Simulation summary

| compound | symmetry | case | method | mean electron effective mass [electron masses] |
|---|---|---|---|---|
| TaTl$_2$KSe$_4$ | #121 | on the lattice of RbTl2TaSe4 | GAM | 2.38 |